Simulation summary

Pb4Bi2Se7 (space group R-3m)
functional: HSE06 hybrid DFT
calculated direct band gap: 0.89 eV
calculated E_gap with SO coupling: 0.37 eV